Relaxed structures from a DFT study of Mg at the Σ9 (221)[1-10] symmetric tilt grain boundary in fcc Rh

They can include metastable forms and reference structures, such as a clean host or a free molecule. Learned potentials proposed many of the starting structures, and made any amorphous part.

A slab (MgRh152, net moment 4.9 μB), relaxed in r2SCAN with the first 24 atoms held:
153
Lattice="5.3749 8.0623 0 -5.3749 8.0623 0 0 0 36.47" pbc="T T F"
Rh -0.674 2.498 16.539
Rh -3.361 10.56 16.539
Rh -0.673 10.56 16.539
Rh 2.014 10.56 16.539
Rh -4.705 8.234 17.149
Rh -2.017 8.234 17.149
Rh 0.67 8.234 17.149
Rh 3.358 8.234 17.149
Rh -3.361 6.07 17.683
Rh -0.674 6.07 17.683
Rh 2.014 6.069 17.683
Rh -0.673 14.132 17.683
Rh 0.67 2.067 18.78
Rh -2.017 10.13 18.78
Rh 0.67 10.13 18.78
Rh 3.358 10.13 18.78
Rh -0.674 4.225 19.342
Rh 2.014 4.225 19.342
Rh -0.673 12.287 19.342
Rh 2.014 12.287 19.342
Rh -2.017 6.571 19.915
Rh 0.67 6.571 19.915
Rh 3.358 6.571 19.915
Rh 0.67 14.633 19.915
Rh -3.365 5.971 6.5
Rh -0.677 5.971 6.501
Rh 2.01 5.971 6.501
Rh -0.677 14.034 6.5
Rh -2.021 3.79 7.075
Rh 0.667 3.79 7.076
Rh -2.021 11.853 7.076
Rh 0.667 11.853 7.076
Rh -0.677 1.585 7.682
Rh -3.364 9.647 7.682
Rh -0.677 9.647 7.682
Rh 2.01 9.647 7.682
Rh -4.706 7.412 8.237
Rh -2.019 7.412 8.237
Rh 0.669 7.412 8.237
Rh 3.356 7.412 8.237
Rh -3.36 5.15 8.933
Rh -0.673 5.15 8.934
Rh 2.014 5.15 8.934
Rh -0.673 13.213 8.933
Rh 0.671 2.882 9.569
Rh -2.016 10.944 9.569
Rh 0.671 10.944 9.569
Rh 3.359 10.944 9.569
Rh -3.36 8.7 10.166
Rh -0.673 8.7 10.166
Rh 2.015 8.7 10.166
Rh 4.702 8.7 10.166
Rh -2.017 6.474 10.822
Rh 0.67 6.474 10.823
Rh 3.358 6.474 10.823
Rh 0.67 14.537 10.823
Rh -0.675 4.232 11.431
Rh 2.013 4.232 11.431
Rh -0.675 12.294 11.431
Rh 2.013 12.294 11.431
Rh 0.669 2.007 12.081
Rh -2.018 10.069 12.081
Rh 0.669 10.07 12.081
Rh 3.357 10.07 12.082
Rh -3.361 7.854 12.704
Rh -0.673 7.854 12.704
Rh 2.014 7.854 12.704
Rh 4.701 7.854 12.704
Rh -2.018 5.596 13.331
Rh 0.67 5.596 13.331
Rh 3.357 5.596 13.331
Rh 0.67 13.658 13.331
Rh -0.675 3.348 13.989
Rh 2.012 3.348 13.989
Rh -0.675 11.41 13.989
Rh 2.012 11.41 13.989
Rh 0.669 1.123 14.62
Rh -2.018 9.185 14.62
Rh 0.669 9.184 14.62
Rh 3.357 9.185 14.62
Rh -3.362 6.949 15.224
Rh -0.675 6.948 15.224
Rh 2.013 6.948 15.224
Rh -0.675 15.011 15.224
Rh -2.019 4.691 15.861
Rh 0.668 4.691 15.861
Rh -2.019 12.754 15.861
Rh 0.669 12.754 15.862
Rh -3.362 8.754 20.607
Rh -0.674 8.754 20.607
Rh 2.013 8.753 20.608
Rh 4.699 8.754 20.608
Rh 0.668 2.944 21.254
Rh -2.019 11.006 21.254
Rh 0.668 11.006 21.252
Rh 3.357 11.006 21.252
Rh -3.362 5.19 21.848
Rh -0.675 5.189 21.848
Rh 2.013 5.188 21.848
Rh -0.675 13.251 21.848
Rh -4.706 7.414 22.482
Rh -2.019 7.414 22.482
Rh 0.669 7.411 22.481
Rh 3.355 7.41 22.481
Rh -0.676 1.594 23.143
Rh -3.361 9.655 23.143
Rh -0.671 9.657 23.142
Rh 2.014 9.656 23.143
Rh -2.018 3.854 23.766
Rh 0.668 3.853 23.762
Rh -2.015 11.916 23.762
Rh 0.671 11.917 23.766
Rh -3.362 6.069 24.385
Rh -0.676 6.07 24.384
Rh 2.013 6.068 24.392
Rh -0.673 14.133 24.385
Rh -4.704 8.297 25.032
Rh -2.02 8.297 25.032
Rh 0.669 8.295 25.04
Rh 3.356 8.294 25.04
Rh -3.361 10.537 25.643
Rh -0.674 2.477 25.657
Rh -0.673 10.54 25.657
Rh 2.014 10.536 25.651
Rh -2.016 4.702 26.306
Rh 0.668 4.704 26.303
Rh -2.015 12.766 26.303
Rh 0.67 12.765 26.305
Rh -3.36 6.944 26.907
Rh -0.679 6.949 26.89
Rh 2.015 6.938 26.911
Rh -0.667 15.01 26.89
Rh 0.668 1.14 27.535
Rh -2.013 9.203 27.534
Rh 0.674 9.202 27.542
Rh 3.356 9.203 27.541
Rh -0.679 3.408 28.243
Rh 2.011 3.389 28.187
Rh -0.671 11.471 28.244
Rh 2.012 11.472 28.233
Rh -2.02 5.648 28.79
Rh 0.65 5.654 28.807
Rh 3.373 5.654 28.81
Rh 0.668 13.71 28.789
Rh -0.677 7.846 29.398
Rh 2.01 7.85 29.414
Rh 4.698 7.846 29.396
Rh -3.364 7.867 29.402
Rh 0.657 1.971 29.999
Rh -2.011 10.033 29.998
Rh 0.664 10.034 29.973
Rh 3.357 10.033 29.973
Mg 2.011 4.286 30.673
